Within SOGGA, the La-Zn-Ag compound La2Zn7Ag in Amm2 (remark: doubtful: the cell and its end members may not have kept one structure) is found to have an E_mix (ref. LaZn4 and LaAg4, both Cmcm) of 9.735 meV atom⁻¹.

the La-Zn-Ag compound La2ZnAg7 in Amm2 was studied in SOGGA (remark: doubtful: the cell and its end members may not have kept one structure), where its E_mix (ref. LaZn4 and LaAg4, both Cmcm) equals -3.565 meV atom⁻¹.

La2Zn3Ag5 in C2 was studied in PBEsol (remark: doubtful: the cell and its end members may not have kept one structure), where its E_mix (ref. LaZn4 and LaAg4, both Cmcm) equals -8.144 meV atom⁻¹.